crystal  space group  system  theory  remark  result
Bi on Mo's site in free-standing monolayer 2H-MoTe2  -  -  r2SCAN+rVV10  a lower bound, as the guest's own compounds aren't counted; not checked against measurements  neutral-state formation energy at Mo-rich chemical potentials, with solid bismuth as the Bi source 3.68 eV; neutral-state formation energy at Te-rich chemical potentials, with solid bismuth as the Bi source 3.02 eV
initially bare tetragonal SrTiO3(001), SrO-ended, after replacing 0.8 O per nm² by S  -  1.21 nm² surface cell  rev-vdW-DF2//r2SCAN+rVV10  -  E<sub>vac</sub>(modified) − E<sub>vac</sub>(unmodified), each relative to the potential deep in the slab 0.68 eV
monoclinic HfO2  P21/c  Mg on Hf's site next to Sc on Hf's site, charge 0, spin 1/2, about C1 symmetry, nucleus: O with 1 O at 1.33 Å, 1 Mg at 2.28 Å and 1 Hf at 2.31 Å, 1.33 Å from the atom with the most spin  r2SCAN on HSE06 geometries  the sign means little, as η is near 1  ¹⁷O NQCC 14.6 MHz
amorphous In-Ga-Zn oxide (In:Ga:Zn = 2:1:2)  -  In atom (with a share of the trapped electrons; neighbours O at 2.19, 2.19, 2.25 and 2.29 Å; nearest metal In at 2.85 Å; 1.97 Å from the defect) at an O vacancy holding one H (charge -1; as H on metal; the missing O was bonded to 2 In and 2 Zn; nearest metals In at 2.0 Å, Zn at 2.0 Å, In at 2.1 Å, Zn at 2.3 Å and Ga at 3.4 Å)  r2SCAN ΔSCF  not checked against measurements; a learned potential made the glass; it may ionize in a larger cell; metals trap two of the electrons, and in HSE06 such forms are almost never as stable as charge +1; without the cell's charged background, about 0.2 eV higher per unit of positive charge  E<sub>B</sub>(In 3d) − ⟨E<sub>B</sub>(In 3d, defect-free film)⟩ -0.44 eV
niobium nitride (NbN)  No. 187  vacancy-mediated migration of gold, substitutional on the Nb site, paired with V_Nb  PBEsol on r2SCAN geometries  not checked against measurements; activation energies built on it missed their lab check  migration barrier within the (001) plane 2.53 eV; upper bound on the 3D migration barrier 3.54 eV; highest transition-state energy among the impurity hops, referenced to the ground-state impurity–vacancy complex 1.81 eV
4H-silicon carbide  No. 186  beryllium–scandium defect pair (BeSi–ScSi), 4H polytype, charge 0, spin 1/2, on the quasi-cubic site of Si and the quasi-cubic site of Si, about C1 symmetry, nucleus: C with 4 Si at 1.88 to 1.89 Å, 2.88 Å from the atom with the most spin  DFT-HSE06  -  ¹³C Fermi contact term a 12.9 MHz; ¹³C anisotropic hyperfine parameter b (A∥ = a + 2b) 3.67 MHz; local spin population from Voronoi analysis 0.034 electrons; s contribution to the site's PAW-sphere spin magnetisation 0.002 electrons; PAW-sphere p spin population of the atom 0.019 electrons
CHCCC adsorbed on Al/Ru-terminated RuAl(110)  -  -  optB88-vdW//rev-vdW-DF2  the same calculation in rev-vdW-DF2 missed its lab check  ΔE<sub>form</sub> (ref. CH<sub>4</sub>(g) and H<sub>2</sub>(g)) 5.66 eV
amorphous InGaZnO<sub>4</sub> cooled from the melt at 3 K/ps  -  O atom (bonded to 1 In, 1 Ga and 2 Zn; 3.59 Å from the defect) at an O vacancy holding one H (charge -1; as H on metal; the missing O was bonded to 2 Ga and 2 Zn; nearest metals Ga at 1.6 Å, Zn at 1.7 Å, Zn at 2.0 Å, Ga at 2.5 Å and Zn at 3.4 Å)  DFT-r2SCAN  not checked against measurements; a learned potential made the glass; it may ionize in a larger cell; metals trap two of the electrons, and in HSE06 such forms are almost never as stable as charge +1; without the cell's charged background, about 0.2 eV higher per unit of positive charge; with the core hole its sign may differ  O 1s binding energy shift in the initial-state approximation, relative to the O mean in the pristine film 0.17 eV; initial-state O 1s core-level shift (CLS) from the same atom's binding energy in the pristine structure -0.11 eV
amorphous In-Zn oxide (In:Zn = 2:1)  -  Zn atom (bonded to 4 O at 1.92 to 2.05 Å), defect-free, quenched sample 8  LAK on r2SCAN geometries  such values missed their lab check; a learned potential made the glass  ⁶⁷Zn quadrupole coupling constant (C_Q) 25.1 MHz
reaction Rh(EtCp)(CO)2* + O* → Rh(EtCp)(CO)* + CO2* on Rh(111) precovered with 7.6 O per nm²  -  surface cell area 1.57 nm²  rev-vdW-DF2  the layer has a lower arrangement that the search missed; the layer rearranges into a higher form than its reference, and a lower one may exist; the search may have missed a lower arrangement of the layer  breaking Rh-C bond distance at the TS 2.15 Å; C-O bond length in the transition state (forming bond) 1.86 Å; magnitude of the TS imaginary frequency with the slab atoms held fixed 345 cm-1; total net Bader charge of the adsorbed species in the TS geometry -0.30 e; ZPE correction to E<sub>a</sub>,fwd -0.04 eV
rutile SnO2  P42/mnm  Ni on Sn's site, net spin 1 μB at charge +1 and 0 μB at charge 0  DFT-HSE06  -  (+/0) donor level above the valence band 0.36 eV; (+/0) donor level below the conduction band 2.50 eV
dissociation of adsorbed CH<sub>3</sub>CH<sub>2</sub>I into adsorbed CH<sub>2</sub>CH<sub>2</sub>I and H on Ir(111) with 1.9 preadsorbed Cp ligands per nm²  -  surface cell area 1.61 nm²  harmonic transition-state theory on rev-vdW-DF2  this method missed its lab check on clean surfaces' barriers; the layer has a lower arrangement that the search missed; any barrier to entering the layer is left out; further bonds break past the saddle  log10(s<sub>r</sub>) at 300 °C, with s<sub>r</sub> the reactive sticking coefficient without blocking by the layer 0.0
IrO2  P42/mnm  cleavage on the (100) plane, rutile-type structure, cut between atomic planes 0.53 Å apart, with O outermost on both sides  PBEsol on rescaled r2SCAN geometries  not checked against measurements; may be of another magnetic state  relaxed work of separation W<sub>sep</sub> in the 1×1 surface cell (both surfaces combined) 4.53 J/m2; unrelaxed cleavage energy (total for both faces) 4.88 J/m2; rigid-block cohesive strength estimated at the separation of maximum traction in r2SCAN 42.8 GPa
bixbyite yttrium oxide  -  yttrium-site bismuth (BiY), charge +1, spin 1/2, on the Y site with 6 O at a mean 2.28 Å, about S6 symmetry, nucleus: Y with 6 O at 2.24 to 2.33 Å, 4.03 Å from the atom with the most spin, mean of 6 alike  DFT-HSE06  this charge is never the stable one  local spin population from Voronoi analysis 0.002 electrons; PAW-sphere p spin population of the atom 0.001 electrons; N<sub>d</sub>↑ − N<sub>d</sub>↓ in the atom's PAW sphere 0.001 electrons
interstitial F near the Si<sub>4</sub>O<sub>5</sub>N<sub>2</sub>/Si(001) interface  -  0.6 Å deep in the amorphous Si<sub>4</sub>O<sub>5</sub>N<sub>2</sub> measured from interface #2, number of Si bonds 1 for charge +1 e and 1 for charge -1 e  DFT-HSE06  one site in one model; the defect moves or rebonds away from this site  net spin moment of the cell at charge -1 0.00 Bohr magnetons; d<sub>min</sub> of the F atom (bond to Si, q = -1) 1.662 Å; IAO-based partial atomic charge on F at total charge -1 -0.57 e
gas-phase dissociative ionization e⁻ + HfCl3(NMe2) → HfCl3 + NMe2⁺ (rearranged) + 2 e⁻  -  -  r2SCAN-D4//ωB97X-D3(BJ)  not checked against measurements  thermochemical onset at 0 K 10.02 eV
wurtzite Al<sub>0.86</sub>B<sub>0.14</sub>N(0001) capacitor with W-terminated WN(0001) electrodes under short-circuit boundary conditions  -  8 cation monolayers, ordered supercell with zigzag chains of the less abundant cation, NiAs-type WN strained to match the film in-plane, single-domain  HSE06 band edges on the r2SCAN+rVV10 line-up  this method missed its lab check; the electrode is strained by up to 5.5%; an interface reacted  E<sub>C</sub> − E<sub>F</sub> at the interface that the polarisation points away from 2.35 eV; E<sub>C</sub> − E<sub>F</sub> at the interface that the polarisation points towards 2.63 eV; depth of the valence-band maximum below the electrode Fermi level (P away from the interface) 3.54 eV; hole SBH at the interface on the head side of the polarization vector 3.25 eV
2nd intermediate of OH⁻ with N(CH<sub>3</sub>)<sub>4</sub>⁺ cleaving the Ge–Si bond of Ge(SiH<sub>3</sub>)<sub>2</sub>(OH)–SiH<sub>3</sub> (cluster model, SiGe) in aqueous solution  -  3 further explicit waters, etchant at 1 mol/L, its parts already together, associative path; at this point: with the bond broken and a new group on the center  ωB97M-V/SMD//B3LYP-D4  -  IAO-derived charge of the germanium center 0.81 e; intrinsic atomic orbital (IAO) charge of the departing silicon -0.29 e
substitutional Ta_Hf defect at the (100) 180° domain wall of Pca2_1 HfO<sub>2</sub>  -  tetragonal order reversed, polar layers in registry, q = +1 e, defect site (0, 0, 0) referred to the non-polar parent cell, 1 defect / 51 Å² of wall  LDA on r2SCAN+rVV10 geometries  not checked against measurements; uncorrected for its images' field, which can attract the wall  E<sub>b</sub> to the domain wall (positive if attractive) 0.075 eV; absolute value of the defect energy difference between the two domains 0.001 eV
amorphous In-Zn oxide (In:Zn = 1:5)  -  O atom (bonded to 2 In and 2 Zn; 3.59 Å from the defect) at interstitial H (charge -1; as a hydroxyl; nearest metals Zn at 2.5 Å, Zn at 2.5 Å, Zn at 2.6 Å, Zn at 2.7 Å and In at 2.9 Å)  HSE06 on r2SCAN geometries  such values missed their lab check; a learned potential made the glass; it may ionize in a larger cell; metals trap two of the electrons, and in HSE06 such forms are almost never as stable as charge +1; includes a lasting rearrangement of the glass  C_Q(¹⁷O) 2.90 MHz
graphene-supported Nb_2 cluster  -  unreacted on the surface  DFT-PBEsol  the same calculation in r2SCAN+rVV10 missed its lab check  relative energy of the upright or heaped isomer with respect to the flat-lying isomer 0.59 eV
hydroxylated hexagonal La<sub>2</sub>O<sub>3</sub>(0001) (10.0 OH/nm²)  -  surface O atom (bonded to 4 La; 3.4 Å below the adsorbate-free surface's top heavy atom) beside reacted SiCl4 (split into Cl3Si (on O) and Cl (on La)), adsorbed at a surface density of 0.83 × 10¹⁴ per cm²  r2SCAN ΔSCF on r2SCAN+rVV10 geometries  its lab check passed, but had no case like this; one of several forms of this termination; the surface is metastable, as it has a lower form; other products may be lower; a little less sure, as it converged slowly  O 1s core-level binding energy (CLBE, from the surface's pre-adsorption vacuum level, aligned to one measured peak) 531.61 eV
amorphous multicomponent oxide with In, Ga and Zn cations in a mole ratio of 1:1:2  -  O atom (bonded to 1 In, 1 Ga and 2 Zn; 3.06 Å from the defect) at an O vacancy (charge 0; the missing O was bonded to 2 In, 1 Ga and 1 Zn; nearest metals Ga at 1.6 Å, In at 1.9 Å, Zn at 2.3 Å, In at 2.7 Å and Ga at 3.0 Å)  DFT-r2SCAN  such values missed their lab check; a learned potential made the glass; includes a lasting rearrangement of the glass  C_Q(¹⁷O) 3.14 MHz; electric field gradient asymmetry parameter 0.46
(0001) surface of β-Si<sub>3</sub>N<sub>4</sub> bearing 6.0 NH<sub>2</sub> and 6.0 NH per square nanometer  -  band of the twist of NH2 bonded to Hf and Si (mixed with the wag of NH2 bonded to Hf and Si; 2 modes per cell) at the reacting site after the step N-H* + HfCl4 → N-HfCl3* + HCl, cell area 1.5 nm²  rev-vdW-DF2  not checked against measurements; the product may have lower forms  IR intensity per cell from the dynamic dipole normal to the surface 12 km/mol